Calculated properties

| compound | symmetry | theory | result |
|---|---|---|---|
| BaYbZn2Sn2 | P-3m1 | r2SCAN | ε_2^inter(3 eV) 12; ε_2^inter(5 eV) 6.2 |
| Sc4Rh2PtSn | R-3m | r2SCAN | ε_2^inter(0.5 eV) 112; ε_2^inter(0.75 eV) 47; ε_2^inter(1 eV) 27; ε_2^inter(1.25 eV) 16; ε_2^inter(1.5 eV) 10; ε_2^inter(2 eV) 6.8 |
| Cr3Mn | P4/mmm | r2SCAN | ε_2^inter(0.5 eV) 22; ε_2^inter(0.75 eV) 16; ε_2^inter(1 eV) 20; ε_2^inter(1.25 eV) 20; ε_2^inter(1.5 eV) 23; ε_2^inter(2 eV) 14 |
| AuSb2P | Pmm2 | r2SCAN | ε_2^inter(3 eV) 13; ε_2^inter(5 eV) 5.6 |
| Mg3Cu13 | P4mm | r2SCAN | ε_2^inter(3 eV) 9.0; ε_2^inter(5 eV) 5.8 |
| Ca2CuAu3Sn4 | P-4m2 | r2SCAN | ε_2^inter(0.5 eV) 63; ε_2^inter(0.75 eV) 28; ε_2^inter(1 eV) 16; ε_2^inter(1.25 eV) 26; ε_2^inter(1.5 eV) 12; ε_2^inter(2 eV) 10 |
| HfCuSiP | P4/nmm | r2SCAN | ε_2^inter(0.5 eV) 29; ε_2^inter(0.75 eV) 32; ε_2^inter(1 eV) 26; ε_2^inter(1.25 eV) 20; ε_2^inter(1.5 eV) 19; ε_2^inter(2 eV) 17 |
| NbFeNiRh | Pmmm | r2SCAN | ε_2^inter(0.5 eV) 37; ε_2^inter(0.75 eV) 32; ε_2^inter(1 eV) 25; ε_2^inter(1.25 eV) 30; ε_2^inter(1.5 eV) 39; ε_2^inter(2 eV) 49 |
| NiRh5Ga4 | P4/mmm | r2SCAN | ε_2^inter(0.5 eV) 29; ε_2^inter(0.75 eV) 23; ε_2^inter(1 eV) 30; ε_2^inter(1.25 eV) 27; ε_2^inter(1.5 eV) 28; ε_2^inter(2 eV) 23 |
| BaRh2As2 | C2/c | r2SCAN | ε_2^inter(0.5 eV) 34; ε_2^inter(0.75 eV) 30; ε_2^inter(1 eV) 29; ε_2^inter(1.25 eV) 27; ε_2^inter(1.5 eV) 19; ε_2^inter(2 eV) 13 |
| CaGa2 | P63/mmc | r2SCAN | ε_2^inter(0.5 eV) 6.8; ε_2^inter(0.75 eV) 4.0; ε_2^inter(1 eV) 3.9; ε_2^inter(1.25 eV) 17; ε_2^inter(1.5 eV) 27; ε_2^inter(2 eV) 52 |
| SrZn2Ge2 | I4/mmm | r2SCAN | ε_2^inter(0.5 eV) 36; ε_2^inter(0.75 eV) 24; ε_2^inter(1 eV) 21; ε_2^inter(1.25 eV) 13; ε_2^inter(1.5 eV) 11; ε_2^inter(2 eV) 8.0 |
| Pt12In3Bi | P4/mmm | r2SCAN | ε_2^inter(0.5 eV) 27; ε_2^inter(0.75 eV) 26; ε_2^inter(1 eV) 36; ε_2^inter(1.25 eV) 42; ε_2^inter(1.5 eV) 49; ε_2^inter(2 eV) 35 |
| Co2NiGe | I4/mmm | r2SCAN | ε_2^inter(0.5 eV) 43; ε_2^inter(0.75 eV) 32; ε_2^inter(1 eV) 25; ε_2^inter(1.25 eV) 23; ε_2^inter(1.5 eV) 22; ε_2^inter(2 eV) 21 |
| Y3RhZn8 | R3m | r2SCAN | ε_2^inter(3 eV) 13; ε_2^inter(5 eV) 7.7 |
| LaPd2Al2 | I4/mmm | r2SCAN | ε_2^inter(3 eV) 5.2; ε_2^inter(5 eV) 7.3 |
| YSc2HfRh4 | R-3m | r2SCAN | ε_2^inter(0.5 eV) 59; ε_2^inter(0.75 eV) 33; ε_2^inter(1 eV) 24; ε_2^inter(1.25 eV) 17; ε_2^inter(1.5 eV) 13; ε_2^inter(2 eV) 11 |
| Ir2CuZn8 | Immm | r2SCAN | ε_2^inter(0.5 eV) 89; ε_2^inter(0.75 eV) 53; ε_2^inter(1 eV) 32; ε_2^inter(1.25 eV) 21; ε_2^inter(1.5 eV) 27; ε_2^inter(2 eV) 18 |
| L21 Mn2VSi | - | r2SCAN | ε_2^inter(0.5 eV) 21; ε_2^inter(0.75 eV) 17; ε_2^inter(1 eV) 9.1; ε_2^inter(1.25 eV) 11; ε_2^inter(1.5 eV) 16; ε_2^inter(2 eV) 35 |
| La2Cu2Al | C2/c | r2SCAN | ε_2^inter(3 eV) 7.8; ε_2^inter(5 eV) 6.5 |
| La5PtSe4 | I4/mmm | r2SCAN+rVV10 | ε_2^inter(3 eV) 3.5; ε_2^inter(5 eV) 7.1 |
| AuBi2As | R-3m | r2SCAN+rVV10 | ε_2^inter(0.5 eV) 94; ε_2^inter(0.75 eV) 102; ε_2^inter(1 eV) 59; ε_2^inter(1.25 eV) 50; ε_2^inter(1.5 eV) 35; ε_2^inter(2 eV) 16 |
| ordered LaGa0.5Al0.5 | P4/mmm | r2SCAN | ε_2^inter(3 eV) 10; ε_2^inter(5 eV) 6.0 |
| Sc5MgAg4 | P4/mmm | r2SCAN | ε_2^inter(3 eV) 7.4; ε_2^inter(5 eV) 5.8 |